Simulation summary

* CdZnSnSe₄ (#82): r²SCAN+D3(BJ) static dielectric constant 10
* α-NaFeO2-type SrHfN2 (R-3m): HSEsol calculated band gap Eg 1.1 eV